Calculated properties

LiSb<sub>3</sub>O<sub>4</sub>I<sub>2</sub> (Amm2, No. 38) | DFT-r2SCAN | quadrupole coupling size (O) 4.08 MHz | highest NQR line (O) 1.20 MHz